{"formula": "ordered Hf0.25Zr0.5Ti0.25N", "sg": "C2, monoclinic", "xc": "HSE06", "remark": "doubtful: it includes the strain energy of another functional's geometry", "total energy with respect to the Pmmm-ordered phase [meV per atom]": -5.421}
{"formula": "Mn4TaTi3", "sg": "C2/m, monoclinic", "xc": "HISS", "remark": "doubtful: it includes the strain energy of another functional's geometry", "total energy with respect to the Pmmm-ordered phase [meV per atom]": -3.180}
{"formula": "SnMgS2", "sg": "Pmm2, orthorhombic", "xc": "r2SCAN", "total energy with respect to the Pmmm-ordered phase [meV per atom]": 2.209}
{"formula": "GaHgZnV", "sg": "I4/mmm, tetragonal", "xc": "HSE06", "remark": "doubtful: it includes the strain energy of another functional's geometry", "total energy with respect to the Pmmm-ordered phase [meV per atom]": 9.360}
{"formula": "In2PdNi", "sg": "Pmm2, orthorhombic", "xc": "HSE12s", "remark": "doubtful: it includes the strain energy of another functional's geometry", "total energy with respect to the Pmmm-ordered phase [meV per atom]": 1.362}
{"formula": "Mn4V3Ti", "sg": "Fmmm, orthorhombic", "xc": "r2SCAN", "remark": "doubtful: it includes the strain energy of another functional's geometry", "total energy with respect to the Pmmm-ordered phase [meV per atom]": 2.184}
{"formula": "ordered YSc0.5In0.5N2", "sg": "Pmm2, orthorhombic", "xc": "HSE06", "total energy with respect to the Pmmm-ordered phase [meV per atom]": -21.62}
{"formula": "PbCd2SnSe4", "sg": "Fmmm", "xc": "r2SCAN-L", "remark": "doubtful: it includes the strain energy of another functional's geometry", "total energy with respect to the Pmmm-ordered phase [meV per atom]": -25.12}
{"formula": "AuCs4H3", "sg": "Pmm2, orthorhombic", "xc": "PBEsol", "total energy with respect to the Pmmm-ordered phase [meV per atom]": 0.000}
{"formula": "PtNiW2", "sg": "Cmcm, orthorhombic", "xc": "HSE06", "remark": "doubtful: it includes the strain energy of another functional's geometry", "total energy with respect to the Pmmm-ordered phase [meV per atom]": 27.37}
{"formula": "ordered PbS0.25Se0.25Te0.5", "sg": "Pmm2, orthorhombic", "xc": "r2SCAN", "total energy with respect to the Pmmm-ordered phase [meV per atom]": -32.46}
{"formula": "PtPdV", "sg": "Fmm2, orthorhombic", "xc": "r2SCAN+SOC", "remark": "doubtful: it includes the strain energy of another functional's geometry", "total energy with respect to the Pmmm-ordered phase [meV per atom]": -7.134}
{"formula": "Co2TiTa", "sg": "Pmmm, orthorhombic", "case": "ordered P4/mmm structure", "xc": "SevenNet-0 (machine-learned potential)", "total energy with respect to the Pmmm-ordered phase [meV per atom]": 8.816}